With r2SCAN+rVV10 on rescaled rev-vdW-DF2 geometries, we obtain for the Al-terminated RuAl(100) surface with one Al atom at 2.8 Å depth replaced by O (O shifts off the site during geometry optimization) (remark: the same calculation in rev-vdW-DF2 missed its lab check on pure metals) an O_Al defect formation energy with chemical potentials from gas-phase H2O minus H2 for O and the elemental solid for Al of 4.78 eV and a seg. energy (ref. like site at depth 5.8 Å, negative favors this site) of -0.19 eV.
With r2SCAN+rVV10 on rescaled rev-vdW-DF2 geometries, we obtain for a single Hf-for-Ni substitution in the outermost atomic layer of the Ni-terminated (100) facet of δ-Ni2Si (shortest axis b, longest axis c) (remark: the same calculation in rev-vdW-DF2 missed its lab check on pure metals; the clean slab may be magnetic) a Hf-on-Ni substitutional formation energy E_form with chemical potentials from the elemental solids (Ni ferromagnetic) of 0.13 eV.